Simulation summary

| Formula | Case | Theory | Remark | Initial-state contribution to the Zn 1s binding energy shift from the average over Zn atoms in the defect-free film [eV] | Zn 1s BE shift (initial state only, same atom, defective minus pristine) [eV] |
|---|---|---|---|---|---|
| amorphous In-Ga-Zn oxide (In:Ga:Zn = 5:1:3) | Zn atom (bonded to 4 O; 3.85 Å from the defect) at an O vacancy holding two H (charge +2; as one H on metal and a hydroxyl; the missing O was bonded to 3 In and 1 Ga; nearest metals Ga at 1.8 Å, In at 2.3 Å, In at 2.3 Å, In at 2.3 Å and In at 3.5 Å) | r2SCAN meta-GGA | not checked against measurements; a learned potential made the glass; without the cell's charged background, about 0.2 eV higher per unit of positive charge; with the core hole its sign may differ | 0.33 | 0.10 |
| amorphous InGaZnO4 of low density (5.24 g/cm³) | Zn atom (bonded to 4 O; 3.45 Å from the defect) at interstitial H (charge -1; as H on metal; nearest metals In at 1.9 Å, In at 2.1 Å, Ga at 3.1 Å, Ga at 3.1 Å and Zn at 3.4 Å) | r2SCAN meta-GGA | not checked against measurements; a learned potential made the glass; usually not the lowest form at this charge; without the cell's charged background, about 0.2 eV higher per unit of positive charge; with the core hole its sign may differ | -0.17 | -0.14 |